Relaxed structures from a DFT study of Au on Al's site at the Sb core of the 30° Shockley partial in AlSb (F-43m)

They can include metastable forms and reference structures, such as a clean host or a free molecule. Learned potentials proposed many of the starting structures, and made any amorphous part.

The defect in the dipole's cell (Al287AuSb288), relaxed in r2SCAN:
576
Lattice="23.3494 -21.4254 1.0394 22.1577 21.4254 -0.9375 0 0 17.4789" pbc="T T T"
Sb 13.612 10.248 -0.413
Al 16.154 11.127 -0.272
Al 31.3 11.158 -0.32
Sb 18.736 6.689 -0.225
Sb 26.313 6.674 -0.182
Al 21.265 7.568 -0.184
Al 28.828 7.563 -0.237
Sb 21.232 10.24 -0.195
Sb 28.797 10.237 -0.238
Al 23.758 11.127 -0.186
Sb 16.184 13.81 -0.24
Al 18.723 14.696 -0.159
Al 26.276 14.694 -0.172
Al 26.388 4 -0.124
Sb 23.758 13.801 -0.144
Sb 18.791 17.373 -0.064
Sb 26.304 17.368 -0.084
Al 24.008 0.436 0.033
Al 21.329 18.281 -0.034
Al 29.273 -3.117 0.247
Sb 14.19 -0.372 0.178
Sb 34.465 -3.911 0.411
Al 14.143 -3.071 0.374
Al 11.689 -6.812 0.533
Al 34.445 -6.616 0.516
Sb 11.721 -4.169 0.565
Sb 9.146 -7.607 0.658
Al 6.649 -3.14 0.79
Al 37.025 -3.067 0.907
Sb 6.686 -0.45 0.934
Al 4.238 0.488 1.046
Sb 44.897 -0.463 1.169
Al 42.398 0.446 1.234
Sb 4.595 3.145 1.316
Sb 37.193 -0.406 1.368
Al 7.161 4.018 1.386
Sb 7.229 6.696 1.483
Al 37.577 4.082 1.618
Sb 12.375 3.052 1.673
Sb 37.618 6.745 1.661
Al 9.785 7.538 1.682
Al 12.342 11.164 1.749
Sb 35.071 3.261 1.809
Sb 14.891 6.639 1.843
Al 32.586 7.624 1.808
Sb 32.569 10.287 1.839
Al 14.932 3.933 1.901
Sb 30.095 6.682 1.938
Al 17.434 7.543 1.945
Sb 17.42 10.227 1.925
Al 30.16 4.005 2.001
Sb 22.528 6.672 2.01
Al 25.05 7.56 2.003
Sb 25.017 10.234 1.995
Al 19.957 11.118 1.987
Al 27.536 11.124 1.955
Sb 19.974 13.798 2.029
Sb 27.531 13.799 1.994
Sb 32.743 -0.453 2.116
Sb 20.076 3.112 2.055
Sb 27.654 3.108 2.064
Al 22.599 3.999 2.073
Al 22.503 14.694 2.051
Sb 22.557 17.371 2.146
Al 25.081 18.281 2.125
Sb 10.436 -0.54 2.155
Sb 25.307 -0.458 2.214
Al 20.252 0.444 2.239
Al 27.817 0.436 2.176
Sb 17.752 -0.454 2.28
Sb 20.396 -18.298 2.397
Al 22.915 -17.391 2.359
Sb 22.989 -14.715 2.443
Al 25.516 -13.823 2.448
Al 22.993 -6.688 2.449
Sb 22.934 -4.015 2.375
Al 17.892 -3.124 2.412
Al 25.454 -3.128 2.377
Au 12.895 0.511 2.396
Al 17.971 -13.804 2.51
Sb 17.978 -11.133 2.541
Sb 25.545 -11.146 2.481
Al 28.077 -10.259 2.523
Al 20.495 -10.248 2.488
Sb 20.474 -7.576 2.472
Sb 28.072 -7.581 2.496
Sb 15.391 -4.027 2.528
Sb 30.567 -4.012 2.475
Al 33.092 -3.078 2.527
Al 15.427 -6.703 2.564
Al 30.606 -6.69 2.574
Al 35.055 0.721 2.618
Sb 33.164 -11.186 2.678
Al 12.936 -10.279 2.685
Sb 12.924 -7.613 2.728
Sb 35.716 -7.561 2.733
Al 10.423 -3.196 2.682
Al 7.885 -6.731 2.856
Sb 7.907 -4.059 2.928
Al 38.265 -6.705 2.974
Al 8.094 0.459 3.036
Sb 38.324 -4.024 3.067
Al 40.886 -3.146 3.169
Sb 3.075 -0.461 3.243
Al 0.583 0.456 3.304
Sb 41.149 -0.475 3.4
Al 38.652 0.4 3.504
Sb 8.46 3.084 3.56
Sb 38.799 3.102 3.753
Al 11.066 3.822 3.873
Sb 11.076 6.561 3.876
Al 36.365 7.614 3.866
Al 33.868 4.18 4.005
Sb 33.827 6.821 3.999
Al 13.601 7.523 4.007
Sb 13.608 10.226 3.955
Al 31.307 11.14 4.044
Sb 16.227 3.076 4.143
Sb 18.714 6.658 4.146
Al 28.832 7.568 4.128
Sb 28.796 10.24 4.13
Al 16.146 11.123 4.099
Sb 16.17 13.81 4.133
Sb 31.426 3.107 4.173
Al 18.765 3.98 4.214
Al 26.386 3.997 4.243
Sb 26.318 6.672 4.185
Al 21.246 7.55 4.186
Sb 21.226 10.227 4.173
Al 23.753 11.121 4.183
Sb 23.764 13.799 4.223
Al 18.711 14.693 4.216
Al 26.286 14.695 4.196
Al 31.522 0.41 4.326
Sb 23.875 3.107 4.266
Sb 18.769 17.371 4.318
Sb 26.337 17.374 4.28
Al 21.305 18.278 4.343
Sb 21.546 -0.456 4.414
Sb 29.023 -0.461 4.406
Al 16.387 0.409 4.417
Al 24.047 0.438 4.391
Sb 24.157 -18.291 4.539
Al 19.142 -17.399 4.599
Al 26.692 -17.384 4.55
Sb 26.775 -14.708 4.637
Al 21.729 -13.823 4.636
Sb 24.259 -7.58 4.643
Sb 19.16 -4.023 4.594
Sb 26.733 -4.023 4.585
Al 21.668 -3.127 4.553
Al 29.258 -3.124 4.625
Sb 13.9 -0.596 4.59
Sb 19.211 -14.719 4.678
Al 29.315 -13.823 4.7
Sb 21.749 -11.145 4.671
Sb 29.356 -11.141 4.721
Al 16.721 -10.255 4.739
Al 24.273 -10.255 4.663
Sb 16.701 -7.587 4.734
Al 19.214 -6.694 4.661
Al 26.788 -6.697 4.667
Sb 14.213 -11.154 4.837
Al 31.899 -10.258 4.837
Sb 31.917 -7.562 4.782
Sb 34.484 -3.91 4.775
Al 14.142 -3.223 4.754
Al 11.627 -6.7 4.9
Al 34.451 -6.617 4.883
Sb 11.6 -4.006 4.929
Sb 9.129 -7.616 5.024
Al 6.704 -3.156 5.156
Al 35.116 0.72 5.233
Al 37.066 -3.101 5.256
Sb 6.939 -0.475 5.277
Al 4.421 0.456 5.394
Sb 44.815 -0.464 5.565
Al 42.318 0.449 5.642
Sb 37.429 -0.474 5.716
Sb 4.623 3.129 5.679
Al 7.178 4.008 5.743
Sb 7.241 6.687 5.844
Al 37.603 4.084 5.957
Sb 37.626 6.747 6.031
Al 9.799 7.517 6.032
Sb 35.114 3.236 6.134
Al 12.343 11.161 6.115
Sb 12.39 2.994 6.168
Sb 14.891 6.641 6.222
Al 32.577 7.629 6.211
Sb 32.563 10.287 6.222
Al 14.928 3.952 6.297
Al 30.148 4.007 6.339
Sb 30.086 6.683 6.308
Al 17.43 7.544 6.315
Sb 17.423 10.226 6.292
Al 27.528 11.108 6.326
Sb 20.072 3.106 6.416
Sb 27.644 3.107 6.434
Al 22.594 3.993 6.438
Sb 22.524 6.666 6.376
Al 25.046 7.551 6.369
Sb 25.009 10.224 6.363
Al 19.958 11.116 6.355
Sb 19.979 13.794 6.393
Sb 27.514 13.778 6.37
Al 22.507 14.693 6.415
Sb 32.963 -0.393 6.468
Sb 22.564 17.37 6.504
Al 25.088 18.283 6.481
Sb 17.76 -0.468 6.581
Sb 25.275 -0.463 6.606
Al 20.259 0.438 6.569
Al 27.774 0.435 6.577
Al 22.901 -17.389 6.733
Sb 20.378 -18.296 6.773
Sb 22.982 -14.713 6.815
Al 25.509 -13.814 6.821
Al 22.99 -6.69 6.825
Sb 22.93 -4.018 6.754
Sb 30.592 -3.991 6.838
Al 17.893 -3.135 6.772
Al 25.449 -3.132 6.752
Al 12.663 0.372 6.788
Al 17.976 -13.802 6.879
Sb 17.977 -11.132 6.919
Sb 25.545 -11.138 6.851
Al 28.079 -10.251 6.896
Al 20.494 -10.249 6.863
Sb 20.471 -7.577 6.851
Sb 28.082 -7.572 6.865
Al 15.44 -6.749 6.941
Al 30.618 -6.675 6.94
Sb 15.412 -4.09 6.912
Al 33.123 -3.044 6.884
Sb 33.171 -11.203 7.035
Al 12.934 -10.294 7.025
Sb 12.926 -7.635 7.029
Sb 35.712 -7.564 7.103
Al 7.866 -6.768 7.234
Al 10.376 -3.288 7.225
Sb 7.862 -4.109 7.329
Al 38.258 -6.703 7.355
Sb 38.305 -4.02 7.464
Sb 3.108 -0.457 7.545
Al 40.864 -3.136 7.552
Al 0.614 0.458 7.625
Al 7.996 0.481 7.573
Sb 10.363 -0.67 7.831
Sb 41.054 -0.458 7.824
Sb 8.454 3.112 7.944
Al 38.549 0.475 7.965
Sb 38.781 3.151 8.139
Al 36.36 7.619 8.236
Al 11.058 3.903 8.277
Al 33.866 4.059 8.348
Sb 11.066 6.607 8.262
Sb 13.611 10.24 8.325
Sb 33.851 6.731 8.358
Al 13.602 7.544 8.377
Al 31.292 11.14 8.418
Sb 16.269 3.102 8.517
Sb 31.391 3.134 8.531
Sb 18.726 6.676 8.514
Al 28.823 7.553 8.502
Sb 21.228 10.233 8.544
Sb 28.789 10.225 8.501
Al 16.153 11.125 8.467
Sb 16.182 13.807 8.499
Al 31.61 0.471 8.612
Sb 23.867 3.104 8.637
Al 18.793 4.003 8.583
Al 26.383 3.995 8.615
Sb 26.308 6.667 8.557
Al 21.256 7.559 8.555
Al 23.753 11.12 8.553
Sb 23.754 13.796 8.595
Al 18.722 14.694 8.58
Al 26.272 14.687 8.567
Sb 29.104 -0.452 8.738
Sb 18.79 17.371 8.676
Sb 26.298 17.363 8.653
Al 21.328 18.28 8.707
Sb 21.491 -0.455 8.792
Al 16.57 0.446 8.772
Al 24.002 0.434 8.772
Sb 24.165 -18.291 8.899
Al 26.701 -17.387 8.907
Al 21.654 -3.125 8.927
Sb 14.118 -0.503 8.885
Al 19.139 -17.391 8.979
Sb 26.78 -14.711 8.997
Al 21.727 -13.821 9.01
Sb 21.752 -11.144 9.042
Al 24.276 -10.253 9.035
Sb 24.266 -7.577 9.013
Al 19.2 -6.693 9.037
Al 26.794 -6.69 9.034
Sb 19.143 -4.019 8.972
Sb 26.744 -4.015 8.952
Al 29.273 -3.118 8.986
Sb 19.208 -14.712 9.054
Al 29.322 -13.833 9.064
Sb 29.358 -11.149 9.087
Al 16.711 -10.266 9.121
Sb 16.691 -7.599 9.129
Sb 31.914 -7.57 9.148
Sb 34.465 -3.913 9.149
Al 14.146 -3.18 9.076
Sb 14.189 -11.136 9.213
Al 31.901 -10.268 9.198
Al 11.686 -6.869 9.263
Al 34.445 -6.619 9.253
Sb 11.712 -4.24 9.283
Sb 9.135 -7.631 9.395
Al 6.644 -3.151 9.528
Al 37.025 -3.067 9.646
Sb 6.692 -0.459 9.689
Al 4.244 0.485 9.792
Sb 44.893 -0.464 9.914
Al 42.395 0.446 9.976
Sb 37.191 -0.406 10.106
Sb 4.602 3.143 10.055
Al 7.172 4.011 10.124
Sb 7.234 6.691 10.223
Al 37.575 4.083 10.359
Sb 37.616 6.746 10.405
Al 9.789 7.541 10.413
Sb 12.437 3.066 10.529
Sb 35.069 3.261 10.55
Al 32.585 7.623 10.549
Al 12.344 11.168 10.485
Sb 14.909 6.677 10.588
Sb 32.567 10.284 10.58
Al 14.965 3.998 10.665
Al 30.159 4.004 10.741
Sb 22.526 6.67 10.748
Sb 30.094 6.681 10.678
Al 17.446 7.564 10.686
Al 25.047 7.556 10.743
Sb 17.43 10.242 10.665
Sb 25.013 10.229 10.734
Al 19.963 11.127 10.726
Al 27.531 11.115 10.695
Sb 27.522 13.787 10.734
Sb 10.436 -0.669 10.753
Sb 20.074 3.113 10.792
Sb 27.654 3.108 10.802
Al 22.597 3.997 10.811
Sb 19.979 13.805 10.768
Al 22.507 14.697 10.791
Sb 25.311 -0.459 10.948
Sb 32.743 -0.453 10.855
Al 27.82 0.435 10.912
Sb 22.562 17.373 10.885
Al 25.086 18.282 10.866
Sb 17.731 -0.451 11.022
Al 12.824 0.446 11.002
Al 20.239 0.446 10.975
Sb 20.394 -18.298 11.137
Al 22.912 -17.391 11.098
Sb 22.935 -4.016 11.118
Al 25.456 -3.129 11.117
Sb 22.988 -14.715 11.182
Al 25.515 -13.822 11.187
Sb 25.545 -11.145 11.219
Al 20.493 -10.249 11.231
Sb 20.474 -7.577 11.217
Sb 28.073 -7.581 11.233
Al 22.994 -6.689 11.191
Sb 30.568 -4.013 11.211
Al 17.88 -3.122 11.153
Al 17.97 -13.804 11.257
Sb 17.976 -11.134 11.296
Al 28.077 -10.258 11.261
Al 15.42 -6.703 11.315
Al 30.607 -6.691 11.308
Sb 15.38 -4.029 11.278
Al 33.093 -3.078 11.265
Sb 33.166 -11.186 11.411
Al 12.934 -10.28 11.431
Al 10.403 -3.278 11.393
Al 35.055 0.721 11.358
Sb 12.919 -7.617 11.478
Sb 35.716 -7.559 11.47
Al 7.875 -6.753 11.594
Al 38.266 -6.703 11.712
Sb 7.888 -4.09 11.662
Sb 38.324 -4.024 11.806
Al 8.16 0.458 11.754
Al 40.886 -3.145 11.908
Sb 3.081 -0.461 11.988
Al 0.587 0.456 12.045
Sb 41.146 -0.475 12.14
Al 38.65 0.399 12.244
Sb 8.493 3.088 12.292
Sb 38.798 3.101 12.493
Al 11.075 3.913 12.643
Sb 11.072 6.617 12.628
Al 36.364 7.62 12.611
Al 33.867 4.183 12.746
Sb 33.827 6.823 12.741
Al 13.608 7.553 12.748
Sb 13.612 10.248 12.696
Al 16.152 11.136 12.838
Al 31.31 11.149 12.785
Sb 16.256 3.115 12.894
Sb 31.426 3.108 12.913
Sb 18.726 6.676 12.886
Sb 26.321 6.675 12.924
Al 21.256 7.561 12.927
Al 28.835 7.572 12.868
Sb 21.233 10.237 12.913
Sb 28.8 10.245 12.87
Al 23.759 11.127 12.923
Sb 16.174 13.819 12.873
Al 26.292 14.7 12.936
Sb 23.879 3.11 13.003
Al 18.792 4.001 12.959
Al 26.39 4 12.981
Sb 23.77 13.805 12.963
Al 18.715 14.698 12.956
Sb 26.348 17.38 13.02
Sb 21.554 -0.453 13.139
Sb 29.023 -0.462 13.144
Al 24.054 0.441 13.123
Al 31.522 0.411 13.065
Sb 18.772 17.375 13.058
Al 21.309 18.28 13.082
Al 16.408 0.452 13.174
Sb 24.157 -18.29 13.276
Al 19.141 -17.401 13.34
Al 26.692 -17.385 13.285
Sb 19.154 -4.018 13.334
Sb 26.735 -4.023 13.324
Al 21.665 -3.123 13.293
Sb 13.877 -0.452 13.326
Sb 19.212 -14.722 13.421
Sb 26.775 -14.708 13.374
Al 21.729 -13.823 13.376
Al 29.314 -13.819 13.434
Sb 21.751 -11.146 13.411
Al 24.275 -10.255 13.402
Sb 24.262 -7.58 13.383
Al 19.21 -6.689 13.402
Al 26.79 -6.696 13.406
Al 14.099 -3.119 13.448
Al 29.26 -3.124 13.363
Sb 29.357 -11.137 13.457
Al 16.715 -10.241 13.49
Sb 16.692 -7.566 13.491
Sb 31.917 -7.555 13.517
Sb 34.485 -3.908 13.514
Sb 14.21 -11.147 13.586
Al 31.897 -10.248 13.567
Al 11.624 -6.669 13.644
Al 34.452 -6.614 13.62
Sb 11.588 -3.969 13.678
Sb 9.133 -7.608 13.766
Al 6.716 -3.15 13.895
Al 37.066 -3.1 13.995
Sb 6.988 -0.469 14.002
Al 35.114 0.72 13.973
Al 4.453 0.454 14.124
Sb 44.815 -0.463 14.303
Al 42.318 0.448 14.38
Sb 4.626 3.13 14.411
Sb 37.428 -0.474 14.456
Al 7.176 4.013 14.465
Sb 7.24 6.694 14.575
Al 37.603 4.084 14.697
Sb 37.627 6.746 14.771
Al 9.784 7.566 14.765
Sb 12.392 3.059 14.913
Sb 35.114 3.237 14.874
Al 12.344 11.174 14.855
Al 14.942 3.983 15.044
Sb 14.9 6.667 14.96
Sb 30.09 6.689 15.048
Al 32.58 7.639 14.952
Sb 17.428 10.238 15.031
Sb 32.567 10.299 14.964
Al 30.149 4.012 15.079
Sb 22.533 6.676 15.116
Al 17.44 7.559 15.055
Al 25.054 7.561 15.109
Sb 25.017 10.234 15.104
Al 19.963 11.124 15.094
Al 27.535 11.12 15.066
Sb 19.983 13.801 15.133
Sb 27.525 13.791 15.111
Sb 32.961 -0.392 15.209
Sb 20.092 3.119 15.158
Sb 27.646 3.11 15.173
Al 22.61 4.004 15.178
Al 22.512 14.697 15.155
Sb 22.571 17.374 15.243
Al 25.095 18.287 15.22
Sb 17.802 -0.456 15.295
Sb 25.277 -0.46 15.343
Al 27.776 0.436 15.315
Al 20.291 0.451 15.297
Sb 20.38 -18.298 15.512
Al 22.902 -17.39 15.471
Sb 22.931 -4.016 15.491
Al 17.884 -3.121 15.508
Al 25.45 -3.129 15.49
Sb 22.984 -14.714 15.553
Al 17.977 -13.801 15.618
Al 25.511 -13.814 15.559
Sb 25.547 -11.138 15.589
Al 20.496 -10.247 15.601
Al 28.081 -10.25 15.634
Sb 20.473 -7.575 15.588
Sb 28.083 -7.57 15.604
Al 22.992 -6.689 15.563
Sb 15.367 -3.986 15.635
Sb 30.592 -3.99 15.578
Al 33.124 -3.043 15.623
Al 12.695 0.463 15.597
Sb 17.979 -11.13 15.658
Al 15.419 -6.674 15.679
Al 30.619 -6.673 15.68
Sb 33.163 -11.167 15.775
Al 12.934 -10.267 15.769
Sb 12.92 -7.599 15.777
Sb 35.713 -7.554 15.844
Al 7.877 -6.746 15.975
Al 10.382 -3.209 15.989
Al 38.26 -6.698 16.095
Sb 7.881 -4.085 16.074
Sb 38.306 -4.016 16.205
Al 40.866 -3.135 16.292
Sb 3.118 -0.453 16.271
Al 8.027 0.491 16.316
Al 0.621 0.459 16.357
Sb 41.055 -0.458 16.563
Sb 10.405 -0.603 16.663
Al 38.55 0.474 16.704
Sb 8.431 3.132 16.673
Sb 38.782 3.149 16.877
Al 11.009 3.972 16.979
Sb 11.053 6.663 16.987
Al 36.361 7.622 16.973
Al 33.866 4.061 17.088
Sb 33.852 6.734 17.097
Al 13.603 7.552 17.117
Sb 16.297 3.118 17.246
Sb 31.391 3.136 17.271
Al 18.814 4.02 17.323
Al 31.609 0.473 17.352
Sb 23.874 3.108 17.379
Sb 21.499 -0.451 17.53
Sb 29.102 -0.45 17.479
Al 16.644 0.465 17.49
Sb 24.167 -18.29 17.637
Al 26.703 -17.387 17.643
Al 19.142 -17.393 17.717
Sb 26.78 -14.71 17.735
Al 21.73 -13.821 17.748
Sb 19.142 -4.015 17.701
Sb 26.745 -4.014 17.691
Al 21.653 -3.122 17.661
Sb 19.211 -14.715 17.79
Al 29.321 -13.831 17.799
Sb 21.755 -11.144 17.78
Sb 29.357 -11.147 17.827
Al 16.708 -10.25 17.849
Al 24.278 -10.252 17.773
Sb 16.685 -7.576 17.846
Sb 24.268 -7.577 17.752
Al 19.201 -6.687 17.77
Al 26.795 -6.689 17.774
Sb 14.191 -11.131 17.947
Al 31.898 -10.258 17.944
Sb 31.912 -7.562 17.893
